Simulation summary

rhombohedral In3B2NP4 (space group R3m, #160)
functional: hybrid DFT (HSE06)
density of electronic states g(E) within roughly 0.2 eV on either side of the Fermi level: 0.034 states/eV per atom

tetragonal YAu2Si2 (space group I4/mmm, #139), +2.25% shear strain between [110] and [001]
functional: DFT (r2SCAN)
density of electronic states g(E) within roughly 0.2 eV on either side of the Fermi level: 0.224 states/eV per atom
total energy per atom referenced to zero strain: 1.859 meV atom⁻¹
shear component of the stress tensor: 1.465 GPa

SnGe3Si2N8 (space group R-3m)
functional: GLLB-SC
theoretical band gap: 2.93 eV

hexagonal Ca3NSb (space group P63/mmc, #194)
functional: hybrid DFT (HSE06)
theoretical minimum direct energy gap: 1.526 eV